{"compound": "Cs2RbScF6", "space_group": "Fm-3m, No. 225", "method": "HISS", "remark": "doubtful: it includes the strain energy of another functional's geometry", "alloy formation enthalpy from the Fm-3m parent compounds Cs3ScF6 and Rb3ScF6 [meV atom⁻¹]": -34.51}